DFT results

Task: estimate the r2SCAN result for interstitial Ar in Pd in Fm-3m (Ar takes a site of Pd and pushes that atom out, under 1 bar of Ar, if no compound forms) (remark: not checked against measurements; run without spin, though r2SCAN would give the crystal moments; the small cell strains the interstitial, raising its energy).
Answer: log10 of the argon solubility (atoms per host atom) at 100 °C -118.6, log10 of the argon solubility (atoms per host atom) at 400 °C -68.0 and log10 of the argon solubility (atoms per host atom) at 800 °C -44.5